Simulation summary

Q: What does r2SCAN ΔSCF give for a Zn atom (neighbours O at 1.92, 1.94, 1.98 and 2.05 Å; nearest metal Zn at 2.96 Å; 3.49 Å from the defect) at interstitial H (charge +1; as a hydroxyl; nearest metals Zn at 2.5 Å, In at 2.6 Å, Zn at 2.6 Å, Zn at 2.6 Å and In at 3.0 Å) in a-In-Zn-O (cation ratio In:Zn = 1:2) (remark: not checked against measurements; a learned potential made the glass; includes a lasting rearrangement of the glass; without the cell's charged background, about 0.2 eV higher per unit of positive charge)?
A: The core-level Zn 2p binding-energy shift (relative to its element's mean in the defect-free film) is -0.22 eV.

Q: What does LAK ΔSCF on r2SCAN geometries give for a Zn atom (with a share of the trapped electrons; neighbours O at 2.05, 2.08 and 2.34 Å; H at 2.16 Å; nearest metal Zn at 2.52 Å; 1.7 Å from the defect) at an O vacancy holding one H (charge -1; as H on metal; the missing O was bonded to 1 In and 3 Zn; nearest metals Zn at 1.7 Å, Zn at 1.9 Å, In at 2.1 Å, Zn at 2.6 Å and Zn at 2.9 Å) in amorphous In-Zn oxide (In:Zn = 1:5) (remark: not checked against measurements; a learned potential made the glass; it may ionize in a larger cell; metals trap two of the electrons, and in HSE06 such forms are almost never as stable as charge +1; without the cell's charged background, about 0.2 eV higher per unit of positive charge)?
A: The core-level Zn 2p binding-energy shift (relative to its element's mean in the defect-free film) is -0.25 eV.

Task: estimate the HSE06 ΔSCF on r2SCAN geometries result for a Zn atom (neighbours O at 1.88, 1.89 and 1.93 Å; nearest metal Zn at 2.64 Å; 2.19 Å from the defect) at an O vacancy (charge +2; the missing O was bonded to 1 Ga and 2 Zn; nearest metals Zn at 2.2 Å, Zn at 2.3 Å, Ga at 2.7 Å, Ga at 3.1 Å and Zn at 3.3 Å) in a-Ga-Zn-O (cation ratio Ga:Zn = 1:5) (remark: not checked against measurements; a learned potential made the glass; includes a lasting rearrangement of the glass; without the cell's charged background, about 0.2 eV higher per unit of positive charge).
Answer: core-level Zn 2p binding-energy shift (relative to its element's mean in the defect-free film) 1.00 eV

Task: estimate the LAK ΔSCF on r2SCAN geometries result for a Zn atom (neighbours O at 1.94, 1.96, 2.01 and 2.10 Å; nearest metal Zn at 2.90 Å; 2.44 Å from the defect) at interstitial H (charge +1; as a hydroxyl; nearest metals Zn at 2.4 Å, Zn at 2.4 Å, In at 2.5 Å, In at 2.6 Å and In at 2.7 Å) in amorphous In-Ga-Zn oxide (In:Ga:Zn = 2:1:3) (remark: not checked against measurements; a learned potential made the glass; without the cell's charged background, about 0.2 eV higher per unit of positive charge).
Answer: core-level Zn 2p binding-energy shift (relative to its element's mean in the defect-free film) 0.35 eV

Q: What does r2SCAN ΔSCF give for a Zn atom (neighbours O at 1.92, 1.93, 1.98 and 2.08 Å; nearest metal In at 2.90 Å; 2.21 Å from the defect) at an O vacancy (charge +2; the missing O was bonded to 1 In and 2 Zn; nearest metals Zn at 2.2 Å, In at 2.2 Å, Zn at 2.2 Å, Zn at 2.5 Å and Zn at 2.8 Å) in amorphous In-Zn oxide (In:Zn = 1:3) (remark: not checked against measurements; a learned potential made the glass; without the cell's charged background, about 0.2 eV higher per unit of positive charge)?
A: The core-level Zn 2p binding-energy shift (relative to its element's mean in the defect-free film) is 0.12 eV.

Task: estimate the HSE06 ΔSCF on r2SCAN geometries result for a Zn atom (with a share of the trapped electrons; neighbours O at 1.91, 2.05 and 2.31 Å; nearest metal Zn at 2.34 Å; 4.9 Å from the defect) at interstitial H (charge -1; as a hydroxyl; nearest metals Zn at 2.4 Å, Zn at 2.4 Å, Zn at 2.4 Å, Zn at 2.7 Å and Ga at 2.9 Å) in a-Ga-Zn-O (cation ratio Ga:Zn = 1:2) (remark: not checked against measurements; a learned potential made the glass; it may ionize in a larger cell; metals trap two of the electrons, and in HSE06 such forms are almost never as stable as charge +1; includes a lasting rearrangement of the glass; without the cell's charged background, about 0.2 eV higher per unit of positive charge).
Answer: core-level Zn 2p binding-energy shift (relative to its element's mean in the defect-free film) -0.55 eV